Computed values

Crystal & Space group & Functional & Calculated band gap [eV] \\
\hline
Sr$_{3}$GeN$_{3}$ & R$\bar{3}$, rhombohedral & GW (G0W0@r2SCAN) & 0.94 \\